Computed values

formula & space group & system & theory & volume per atom [Å^3/atom] \\
\hline
orthorhombic CoFe$_3$Ni$_8$ & Cmmm & under biaxial strain of +1.5% in the (001) plane & MEAM (force field) & 11.4 \\
tetragonal CoNi$_5$Pt$_2$ & I4/mmm & under uniaxial strain of -0.75% in the [001] direction & PBEsol & 11.7 \\